Simulation summary

Within DFT-r2SCAN, Hg2Zn2S3O12 [P1] is found to have a volume of 15 Å³ per atom.